formula & space group & system & method & result \\
\hline
hexagonal Ta$_{3}$SnS$_{6}$ & P6$_{3}$/mcm & (11$\bar{2}$0)-plane biaxial strain: +2% & DFT-PBEsol & lattice constant a 5.804 Å; lattice constant c 14.78 Å; density 6.669 g/cm³; mean distance to the nearest neighbour 2.501 Å; shortest distance from S to its first shell of neighbours 2.455 Å; longest distance from S to its first shell of neighbours 2.482 Å \\
tetragonal K$_{5}$Cd$_{2}$As$_{3}$ & I4/mmm & - & DFT-r2SCAN & energy of formation -0.38 eV per atom \\